Compound	Case	Method	Remark	Result
dried amorphous SiO2, with strained, exposed Si and 1.4 free OH per nm²	C atom (bonded to H and 2 N; C-N 1.33 Å) of intact adsorbed 1,2,4-triazole, coverage 0.69 per nm²	r2SCAN on r2SCAN+rVV10 geometries	one small patch, and a learned potential made the glass; the surface is metastable, as it has a lower form; less sure, as electrons probably drifted into a level that the hole pulls down	Bader charge of C (with the core hole, counting its charge) -0.12 e; adsorbate's gain of Bader electrons with the core hole (which overstates the charge transfer) 0.16
bare RuAl(110)	C atom (bonded to 2 H, C and Ga, and to Ru of the surface) of intact adsorbed GaEt3, coverage 1.00 per nm²	r2SCAN on r2SCAN+rVV10 geometries	partly dissociated, with a bond stretched by over 18%; at best metastable, as a reacted form is lower	Bader charge of C (ground state) -0.41 e; Bader charge of C (with the core hole, counting its charge) -1.17 e; adsorbate's gain of Bader electrons with the core hole (which overstates the charge transfer) 0.58
pristine ruthenium (0001) substrate	C atom (bonded to H and 2 C, and to 2 Ru of the surface; one of 3 alike) of intact adsorbed Mo(C6H6)2, coverage 0.99 per nm²	r2SCAN on r2SCAN+rVV10 geometries	partly dissociated, with a bond stretched by over 18%; at best metastable, as a reacted form is lower	Bader charge of C (ground state) -0.17 e; Bader charge of C (with the core hole, counting its charge) -1.18 e; adsorbate's gain of Bader electrons with the core hole (which overstates the charge transfer) 0.90
Al$_2$O$_3$ (amorphous, 7.2 surface OH per nm²)	C atom (bonded to 3 H and Al; one of 2 alike) of intact adsorbed AlHMe2, coverage 0.90 per nm²	r2SCAN on r2SCAN+rVV10 geometries	one small patch, and a learned potential made the glass; the surface is metastable, as it has a lower form; a bond of the surface opens	Bader charge of C (ground state) -0.70 e; Bader charge of C (with the core hole, counting its charge) -1.35 e; adsorbate's gain of Bader electrons with the core hole (which overstates the charge transfer) 0.08; range of the initial-state C 1s shifts over the like atoms (highest less lowest) 0.22 eV